Calculated properties

formula & space group & method & principal component of the electric field gradient at the selenium site [×10²¹ V/m²] \\
\hline
Pt2Ba6Se & R3, #146 & r2SCAN & 0.01 \\